Computed values

ZrHf₂Ge₂ (No. 127) | r²SCAN | net moment: 0.00 μB/atom
CuZrSiAs (No. 129) | r²SCAN | adsorption energy of O by r2SCAN: 0.356 eV | adsorption energy of OOH by r2SCAN: 2.97 eV | adsorption energy of O less that of OOH by r2SCAN: -2.62 eV
Zn₁₂Mg₃SiTe₁₆(114) slab (No. 119) | r²SCAN | surface energy: 0.28 J/m2
Mg₂Si₂As₃P (No. 5), Ge_{As} center | the study of a defect (r²SCAN, against HSE06's band edges) | defect's formation energy in mid-gap, under the growth that favours it: 1.38 eV | defect's formation energy in mid-gap on its cheapest site, under the growth that favours it: 1.38 eV